| Crystal | Symmetry | System | Method | Remark | Result |
|---|---|---|---|---|---|
| SnCu2Te3 | Imm2 | at 3 GPa | hybrid DFT (HSE06) | - | volume 27.5 Å³ per atom |
| In3Al2P3As2 | Imm2 | - | DFT (r2SCAN) | - | lattice constant a 4.099 Å; lattice constant b 4.109 Å; lattice constant c 29.11 Å; density 4.343 g/cm³; mean distance to the nearest neighbour 2.492 Å |
| Cd3PbS4 | Cm | - | DFT (r2SCAN) | without LO-TO splitting | top optical phonon 307 cm⁻¹ |
| Au6Nb3Ta | Amm2 | - | DFT (PBEsol) | - | energy of formation -0.15 eV per atom |